* Pd2SnP (Pnma): r²SCAN density of states within about 0.4 eV of the Fermi energy 0.276 states/eV per atom
* Ti3Ir3Si2Ge (P-6): GGA-PBEsol density of states within about 0.4 eV of the Fermi energy 0.676 states/eV per atom
* GaV₈C₄ (P1̄), neutral vacancy on the carbon sublattice (site 1 of 2), periodic cell with 26 atoms: r²SCAN density of states within about 0.4 eV of the Fermi energy 0.713 states/eV per atom
* Sc₂S (P4/nmm): HSE density of states within about 0.4 eV of the Fermi energy 0.513 states/eV per atom
* Zn₂Ti₃O (P4₁32), gallium substitutional on zinc, 1 out of 8: HISS density of states within about 0.4 eV of the Fermi energy 0.559 states/eV per atom
* MoNb₄Si₃ (C2/c): r²SCAN density of states within about 0.4 eV of the Fermi energy 0.554 states/eV per atom
* PdHf₂Sb₃ (P4̄m2), platinum substitutional on palladium, 1 out of 4: HSE density of states within about 0.4 eV of the Fermi energy 0.403 states/eV per atom
* Rh2NiAl (P4/mmm), neutral Ni-on-Al antisite, 32-atom cell: GGA-PBEsol density of states within about 0.4 eV of the Fermi energy 1.163 states/eV per atom, electron spin polarization in an energy window around EF -5.08 %, net spin magnetic moment per cell 1.146 Bohr magnetons, highest spin moment of any atom 0.569 Bohr magnetons
* ZrTi2InB (P2/m), Hf substituting for Zr, 1 in 6: GGA-PBEsol density of states within about 0.4 eV of the Fermi energy 0.684 states/eV per atom
* Ta2MoAlN2 (P4/nmm), Ga substituting for Al, 1 in 8: MS-PBEl density of states within about 0.4 eV of the Fermi energy 0.298 states/eV per atom
* La6BiAs3Te2 (P-1): HSE density of states within about 0.4 eV of the Fermi energy 0.313 states/eV per atom
* IrCr₃Hf₂ (P6₃/mmc), neutral vacancy on the iridium sublattice, periodic cell with 36 atoms: r²SCAN density of states within about 0.4 eV of the Fermi energy 0.929 states/eV per atom
* TiWGe2Si2 (F222): vdW-DF3-opt2 density of states within about 0.4 eV of the Fermi energy 0.386 states/eV per atom
* AgCu₂LiO₄ (Pmm2): rSCAN density of states within about 0.4 eV of the Fermi energy 0.402 states/eV per atom
* Rh₃V (Pm3̄m): r²SCAN density of states within about 0.4 eV of the Fermi energy 0.679 states/eV per atom
* GaNiIrMg (F4̄3m), calcium substitutional on magnesium, doped with 25% calcium: GGA-PBEsol density of states within about 0.4 eV of the Fermi energy 0.408 states/eV per atom